DFT results

crystal & space group & system & method & E$_{surf}$ [J m-2] \\
\hline
La4Si4O13 & Pc & (10-4) surface & DFT (r2SCAN) & 1.04 \\
Cs4CdSb4As10 & C2 & (10-1) surface & r2SCAN+rVV10 & 0.19 \\
SrCo2Al9 & P6/mmm & (11-21) surface, no spin & DFT (r2SCAN) & 1.48 \\
CoNi2B3 & Cmcm & (111) surface & DFT (r2SCAN) & 1.87 \\